DFT results

Formula, Space group, Method, Result
TiPt3Al2, P-3m1, r2SCAN, Bader volume averaged over Ti sites 9.3 Å^3; Bader volume averaged over Pt sites 23.4 Å^3; Bader volume averaged over Al sites 5.3 Å^3
Co3TeO6, C2/c, r2SCAN+U, hole effective mass perpendicular to the bc plane 7.0 m0; hole effective mass along the b axis 10 m0; effective mass of holes in the c direction 27 m0
hafnium nickel phosphide HfNi7P2, I4/mmm, r2SCAN, hyperbolic spectral bandwidth Δ(ħω) 0.00 eV; ⟨ε2^inter⟩ (800–2500 nm) 26
C10H9F2N3O, P-1, r2SCAN+rVV10, splitting of the top two valence bands 0.08 eV
sodium gold hydride Na3AuH4, Pmn2_1, r2SCAN shifted to the HSE06 gap, static refractive index n(0) 2.03; electronic dielectric constant 4.12; refractive index at 589 nm 2.17; Δn (long-wavelength limit) 0.072; Δn(589 nm) 0.115; reciprocal dispersive power 9.4
intermetallic V2RhPd2, I4/mmm, r2SCAN, "real permittivity ε′ at 633 nm -6.1; optical dielectric constant (imaginary part, 633 nm) 35"
Ag6SeSCl2, P1, r2SCAN, energy above hull (E_hull) 20 meV per atom; cohesive energy per atom 2.85 eV/atom; density 6.39 g/cc
PaOCl, R-3m, r2SCAN+rVV10, ab-plane effective electron mass 2.2 m0; electron effective mass along the c axis 38 m0